DFT results

formula, space group, case, functional, remark, result
Ir1 Nd1 Si3, "I4mm, No. 107", "neutral neodymium vacancy (V_Nd), 25-atom cell, from the pure elements", r2SCAN, -, formation energy 4.69 eV
UGeTe, I4/mmm, "neutral Ge-on-Te antisite, 30-atom cell, from the pure elements", PET-OMat-S (machine-learned potential), -, formation energy 1.41 eV
pyrochlore calcium pyrotantalate, -, "substitutional phosphorus on the oxygen site (P_O) (next to 2 Ta), 1 in 28", HSE12, -, calculated maximum gap around the Fermi energy 1.632 eV; calculated gap between the highest occupied and lowest unoccupied levels 1.632 eV; total spin moment per cell 1 μ_B; largest on-site spin moment 0.471 μ_B
Ir1 Mn1 Nb1 Ru1, "F-43m, No. 216", -, HSE06, -, calculated band gap 0.00 eV
Bi8SeS5Te6, Pm, -, rev-vdW-DF2, doubtful: the gap is so narrow that the bands may be inverted, direction-averaged hole mass mh (harmonic mean) 0.301 m0
Be1 Ge1 Sb2, "I-42d, No. 122", -, MS-B86bl, doubtful: it includes the strain energy of another functional's geometry, enthalpy of formation 0.04 eV per atom
Hf2 Pt3 Se5 Te5, "Cm, No. 8", "substitutional chlorine on the selenium site (Cl_Se) (site 1 of 5), 1 in 10", PET-MAD-S 1.6 (machine-learned potential), doubtful: it includes the strain energy of another functional's geometry, substitutional energy 0.21 eV
Cs2 K2 Na4 Se3 Te1, "Pm, No. 6", -, MACE-MPA-0 (machine-learned potential), -, enthalpy of formation -1.07 eV per atom
RbLiBr2, P4/nmm, "(001) surface, 9.6 Å film", r2SCAN, -, ionisation energy 6.12 eV
O2 Pd1 Rb2, "Cmc2_1, No. 36", "(010) slab, 16.8 Å film", r²SCAN+D3(BJ), -, calculated min. direct gap 0.744 eV
Ge4 Ir1, "P3_121, No. 152", "substitutional molybdenum on the iridium site (Mo_Ir), 1 in 6", r2SCAN, -, substitutional energy 2.18 eV
Ge1 La8 S3 Te4, "R-3m, No. 166", "neutral lanthanum vacancy (V_La) (next to 3 S and 3 Te), 32-atom cell, from the pure elements", r²SCAN+D3(BJ), -, formation energy 2.47 eV